Computed values

aqueous [Cr(C2H6NO)(H2O)4]²⁺, octahedral, quartet, ligand bound by 1 alcohol O and 1 amine N; ligand, in any protonation state: ethanolamine | B3LYP-D4/C-PCM with no outer waters | O-H bond distance (most positive H): 0.973 Å | ZPE: 500.0 kJ mol⁻¹ | number of atoms coordinated to Cr: 6
[Te(H2PO4)(OH)3](aq), seesaw, singlet, ligand bound by 1 phosphoryl O, protonated at phosphoryl O ×2; ligand, in any protonation state: phosphate | B3LYP-D4/C-PCM with no outer waters | O-H bond distance (most positive H): 0.976 Å | ZPE: 209.4 kJ mol⁻¹ | number of atoms coordinated to Te: 4
[Cu(CH2N5)2(OH)(H2O)2]⁻ in aqueous solution, square pyramidal, doublet, ligand bound by 2 ring N; ligand, in any protonation state: 5-aminotetrazolate | B3LYP-D4/C-PCM with no outer waters | O-H bond distance (most positive H): 0.971 Å | ZPE: 442.2 kJ mol⁻¹ | number of atoms coordinated to Cu: 5
[TiCl3(OH)(H2O)2]⁻ in aqueous solution, octahedral, spin multiplicity 2 | B3LYP-D4/C-PCM with no outer waters | O-H bond distance (most positive H): 0.971 Å | ZPE: 167.4 kJ mol⁻¹ | number of atoms coordinated to Ti: 6